Simulation summary

With LAK on r²SCAN geometries, we obtain for an O atom (bonded to 1 In and 3 Zn; 3.55 Å from the defect) at interstitial H (charge +1; as a hydroxyl; nearest metals Zn at 2.5 Å, Zn at 2.5 Å, Zn at 2.5 Å, In at 2.7 Å and In at 2.8 Å) in amorphous oxide of In and Zn in the atomic ratio 1:1 (remark: such values missed their lab check; a learned potential made the glass; includes a lasting rearrangement of the glass) an oxygen-17 quadrupolar coupling C_Q of 1.55 MHz. With r²SCAN, we obtain for an O atom (bonded to 3 In and 1 Zn; 2.64 Å from the defect) at an O vacancy holding one H (charge +1; as H on metal; the missing O was bonded to 3 In and 1 Zn; nearest metals In at 1.8 Å, In at 2.0 Å, Zn at 2.2 Å, In at 2.4 Å and In at 3.4 Å) in amorphous oxide of In and Zn in the atomic ratio 5:1 (remark: such values missed their lab check; a learned potential made the glass; includes a lasting rearrangement of the glass) an oxygen-17 quadrupolar coupling C_Q of 1.68 MHz and a η (EFG) of 0.50. Calculations on an O atom (bonded to 2 Ga and 1 Zn; 2.92 Å from the defect) at interstitial H (charge -1; as a hydroxyl; nearest metals Ga at 2.4 Å, Ga at 2.5 Å, Ga at 2.5 Å, Ga at 2.6 Å and Zn at 2.6 Å) in amorphous oxide of Ga and Zn in the atomic ratio 5:1 with r²SCAN (remark: such values missed their lab check; a learned potential made the glass; metals trap two of the electrons; includes a lasting rearrangement of the glass) yield an oxygen-17 quadrupolar coupling C_Q of 4.93 MHz and a η (EFG) of 0.43. Calculations on an O atom (bonded to 2 In and 1 Ga at 1.81 to 2.24 Å) in In-Ga-Zn oxide (amorphous, 2:3:1 metal atomic ratio) (defect-free, quenched sample 8) with r²SCAN (remark: such values missed their lab check; a learned potential made the glass) yield an oxygen-17 quadrupolar coupling C_Q of 5.29 MHz and a η (EFG) of 0.52. Calculations on an O atom (bonded to 4 In and 1 Ga; 2.86 Å from the defect) at an O vacancy holding one H (charge +1; as H on metal; the missing O was bonded to 4 In; nearest metals In at 2.0 Å, In at 2.2 Å, In at 2.3 Å, In at 2.6 Å and In at 3.6 Å) in amorphous oxide of In and Ga in the atomic ratio 2:1 with r²SCAN (remark: such values missed their lab check; a learned potential made the glass; the sign means little, as η is near 1) yield an oxygen-17 quadrupolar coupling C_Q of 0.68 MHz and a η (EFG) of 0.96. With HSE06 on r²SCAN geometries, we obtain for an O atom (bonded to 1 Ga and 2 Zn; to 1 Ga and 3 Zn without the defect; 2.80 Å from the defect) at an O vacancy holding one H (charge +1; as H on metal; the missing O was bonded to 4 Zn; nearest metals Zn at 1.7 Å, Zn at 2.0 Å, Zn at 2.2 Å, Zn at 2.7 Å and Zn at 3.2 Å) in amorphous oxide of Ga and Zn in the atomic ratio 1:2 (remark: such values missed their lab check; a learned potential made the glass) an oxygen-17 quadrupolar coupling C_Q of 6.05 MHz. Calculations on an O atom (bonded to 2 Ga and 1 Zn; 2.33 Å from the defect) at an O vacancy with one H 2.7 Å away (charge -1; as H on metal; the missing O was bonded to 1 In, 1 Ga and 1 Zn; the metals nearest to the vacant site are In at 1.3 Å, Ga at 1.6 Å, Zn at 2.7 Å, In at 3.1 Å and Ga at 3.4 Å) in InGaZnO4 (amorphous, quench rate = 270 K/ps) with LAK on r²SCAN geometries (remark: such values missed their lab check; a learned potential made the glass; metals trap two of the electrons, and in HSE06 such forms are almost never as stable as charge +1) yield an oxygen-17 quadrupolar coupling C_Q of 3.46 MHz. Calculations on an O atom (bonded to 4 Zn at 1.87 to 2.03 Å) in In-Ga-Zn oxide (amorphous, 1:3:6 metal atomic ratio) (defect-free, quenched sample 5) with r²SCAN (remark: such values missed their lab check; a learned potential made the glass) yield an oxygen-17 quadrupolar coupling C_Q of -2.36 MHz and a η (EFG) of 0.22. Calculations on an O atom (bonded to 1 Ga and 3 Zn; 3.01 Å from the defect) at interstitial H (charge -1; as a hydroxyl; nearest metals Zn at 2.2 Å, Ga at 2.5 Å, Zn at 2.5 Å, Zn at 2.7 Å and Ga at 3.0 Å) in amorphous oxide of Ga and Zn in the atomic ratio 1:1 with HSE06 on r²SCAN geometries (remark: such values missed their lab check; a learned potential made the glass; metals trap two of the electrons) yield an oxygen-17 quadrupolar coupling C_Q of 3.16 MHz. With r²SCAN, we obtain for an O atom (bonded to 2 Ga and 1 Zn; 3.00 Å from the defect) at an O vacancy (charge 0; the missing O was bonded to 2 Ga and 1 Zn; nearest metals Ga at 1.5 Å, Ga at 1.5 Å, Zn at 2.3 Å, Ga at 2.9 Å and Ga at 3.3 Å) in amorphous oxide of Ga and Zn in the atomic ratio 2:1 (remark: such values missed their lab check; a learned potential made the glass) an oxygen-17 quadrupolar coupling C_Q of 4.96 MHz and a η (EFG) of 0.84. With LAK on r²SCAN geometries, we obtain for an O atom (bonded to 2 In, 1 Ga and 1 Zn; 3.98 Å from the defect) at interstitial H (charge +1; as a hydroxyl; nearest metals In at 2.4 Å, In at 2.6 Å, Ga at 3.0 Å, In at 3.1 Å and In at 3.3 Å) in amorphous In-Ga-Zn oxide (In:Ga:Zn = 3:2:1) (remark: such values missed their lab check; a learned potential made the glass) an oxygen-17 quadrupolar coupling C_Q of 2.79 MHz. With HSE06 on r²SCAN geometries, we obtain for an O atom (bonded to 2 Ga and 1 Zn; to 1 In, 2 Ga and 1 Zn without the defect; 2.42 Å from the defect) at interstitial H (charge +1; as a hydroxyl; nearest metals Zn at 2.5 Å, Ga at 2.6 Å, In at 2.6 Å, Ga at 2.8 Å and Ga at 2.8 Å) in In-Ga-Zn oxide (amorphous, 1:4:1 metal atomic ratio) (remark: such values missed their lab check; a learned potential made the glass; includes a lasting rearrangement of the glass) an oxygen-17 quadrupolar coupling C_Q of 3.26 MHz. Calculations on an O atom (bonded to 3 In; 3.69 Å from the defect) at interstitial H (charge -1; as a hydroxyl; nearest metals Zn at 2.4 Å, Zn at 2.7 Å, In at 2.7 Å, In at 2.9 Å and In at 2.9 Å) in In-Ga-Zn oxide (amorphous, 3:1:1 metal atomic ratio) with HSE06 on r²SCAN geometries (remark: such values missed their lab check; a learned potential made the glass; metals trap two of the electrons, and in HSE06 such forms are almost never as stable as charge +1; includes a lasting rearrangement of the glass; the sign means little, as η is near 1) yield an oxygen-17 quadrupolar coupling C_Q of 5.00 MHz. With r²SCAN, we obtain for an O atom (bonded to 4 In; 3.10 Å from the defect) at interstitial H (charge +1; as a hydroxyl; nearest metals Zn at 2.3 Å, In at 2.6 Å, In at 2.7 Å, In at 2.8 Å and In at 3.0 Å) in amorphous In-Zn oxide (In:Zn = 2:1) (remark: such values missed their lab check; a learned potential made the glass) an oxygen-17 quadrupolar coupling C_Q of -2.22 MHz and a η (EFG) of 0.84. Calculations on an O atom (bonded to 1 Ga and 3 Zn; 2.49 Å from the defect) at interstitial H (charge -1; as H on metal; nearest metals Zn at 1.6 Å, Zn at 1.7 Å, Zn at 2.7 Å, Zn at 2.9 Å and Zn at 3.0 Å) in amorphous oxide of Ga and Zn in the atomic ratio 1:5 with r²SCAN (remark: such values missed their lab check; a learned potential made the glass; usually not the lowest form at this charge; includes a lasting rearrangement of the glass) yield an oxygen-17 quadrupolar coupling C_Q of -2.88 MHz and a η (EFG) of 0.86. With LAK on r²SCAN geometries, we obtain for an O atom (bonded to 1 In and 2 Zn; 3.44 Å from the defect) at interstitial H (charge -1; as a hydroxyl; nearest metals Ga at 2.3 Å, Ga at 2.4 Å, In at 2.8 Å, In at 2.8 Å and Zn at 2.9 Å) in In-Ga-Zn oxide (amorphous, 1:1:2 metal atomic ratio) (remark: such values missed their lab check; a learned potential made the glass; it may ionize in a larger cell; metals trap two of the electrons, and in HSE06 such forms are almost never as stable as charge +1; includes a lasting rearrangement of the glass) an oxygen-17 quadrupolar coupling C_Q of 4.00 MHz. With r²SCAN, we obtain for an O atom (bonded to 2 In and 1 Ga; 3.89 Å from the defect) at interstitial H (charge -1; as H on metal; nearest metals Ga at 1.8 Å, In at 2.0 Å, In at 2.7 Å, Ga at 3.2 Å and In at 3.4 Å) in amorphous oxide of In and Ga in the atomic ratio 1:2 (remark: such values missed their lab check; a learned potential made the glass; usually not the lowest form at this charge) an oxygen-17 quadrupolar coupling C_Q of 6.06 MHz and a η (EFG) of 0.20. With r²SCAN, we obtain for an O atom (bonded to 3 In and 1 Ga; 2.65 Å from the defect) at an O vacancy with one H 3.2 Å away (charge -1; as H on metal; the missing O was bonded to 3 In and 1 Ga; the metals nearest to the vacant site are Ga at 1.7 Å, In at 1.8 Å, In at 2.5 Å, Ga at 3.6 Å and Ga at 3.7 Å) in amorphous In-Ga oxide (In:Ga = 1:1) (remark: such values missed their lab check; a learned potential made the glass; metals trap two of the electrons, and in HSE06 such forms are almost never as stable as charge +1) an oxygen-17 quadrupolar coupling C_Q of -1.96 MHz and a η (EFG) of 0.80. With LAK on r²SCAN geometries, we obtain for an O atom (bonded to 3 In and 1 Ga; 2.90 Å from the defect) at an O vacancy holding one H (charge +1; as H on metal; the missing O was bonded to 2 In and 2 Ga; nearest metals Ga at 1.9 Å, In at 2.3 Å, Ga at 2.4 Å, In at 2.5 Å and Ga at 3.4 Å) in amorphous oxide of In and Ga in the atomic ratio 3:1 (remark: such values missed their lab check; a learned potential made the glass; the structure isn't a minimum in HSE06; includes a lasting rearrangement of the glass) an oxygen-17 quadrupolar coupling C_Q of 2.92 MHz. With LAK on r²SCAN geometries, we obtain for an O atom (bonded to 1 In, 1 Ga and 2 Zn; 2.47 Å from the defect) at an O vacancy with one H 2.7 Å away (charge -1; as H on metal; the missing O was bonded to 2 In and 2 Zn; the metals nearest to the vacant site are In at 1.7 Å, Zn at 1.9 Å, In at 2.0 Å, Zn at 2.7 Å and Ga at 3.6 Å) in In-Ga-Zn oxide (amorphous, 5:1:6 metal atomic ratio) (remark: such values missed their lab check; a learned potential made the glass; it may ionize in a larger cell; metals trap two of the electrons, and in HSE06 such forms are almost never as stable as charge +1) an oxygen-17 quadrupolar coupling C_Q of 1.46 MHz. Calculations on an O atom (bonded to 3 Ga at 1.81 to 2.00 Å) in amorphous oxide of In and Ga in the atomic ratio 1:5 (defect-free, quenched sample 7) with HSE06 on r²SCAN geometries (remark: such values missed their lab check; a learned potential made the glass) yield an oxygen-17 quadrupolar coupling C_Q of 5.18 MHz. Calculations on an O atom (bonded to 3 Ga; 3.88 Å from the defect) at an O vacancy (charge +2; the missing O was bonded to 3 Ga; nearest metals Ga at 1.8 Å, Ga at 2.1 Å, Ga at 2.4 Å, Ga at 2.8 Å and Ga at 3.3 Å) in amorphous Ga2O3 with HSE06 on r²SCAN geometries (remark: such values missed their lab check; a learned potential made the glass; the structure isn't a minimum in HSE06; includes a lasting rearrangement of the glass) yield an oxygen-17 quadrupolar coupling C_Q of 5.21 MHz. With HSE06 on r²SCAN geometries, we obtain for an O atom (bonded to 2 In and 1 Ga at 1.85 to 2.12 Å) in In-Ga-Zn oxide (amorphous, 1:2:1 metal atomic ratio) (defect-free, quenched sample 5) (remark: such values missed their lab check; a learned potential made the glass) an oxygen-17 quadrupolar coupling C_Q of -3.65 MHz. With LAK on r²SCAN geometries, we obtain for an O atom (bonded to 1 In, 1 Ga and 2 Zn; 3.19 Å from the defect) at an O vacancy holding one H (charge +1; as H on metal; the missing O was bonded to 2 In and 1 Ga; nearest metals In at 2.1 Å, In at 2.3 Å, Ga at 2.7 Å, Zn at 3.0 Å and Ga at 3.2 Å) in In-Ga-Zn oxide (amorphous, 2:1:3 metal atomic ratio) (remark: such values missed their lab check; a learned potential made the glass; includes a lasting rearrangement of the glass) an oxygen-17 quadrupolar coupling C_Q of 1.58 MHz.